First-principles data

[GLLB-SC] ordered Ga0.5Al0.5N (R3m, rhombohedral): calculated minimum vertical band gap = 4.101 eV